According to DFT-PBEsol, the (11-20) surface of ThCd2 (P6/mmm) (7.5 Å film) has an E_surf of 1.14 J m⁻².
According to DFT (LDA), Al₂B₃P₅ (010) (Cm) (5.1 Å thick film) (remark: doubtful: it includes the strain energy of another functional's geometry) has an E_surf of 1.31 J m⁻².
According to DFT-PBEsol, LiZnPS₄ (100) (I4̄) (8.6 Å thick film) has an E_surf of 0.31 J m⁻².
According to PET-OMat-S (machine-learned potential), AuGaAl (110) (F4̄3m) (6.5 Å thick film) has an E_surf of 0.84 J m⁻².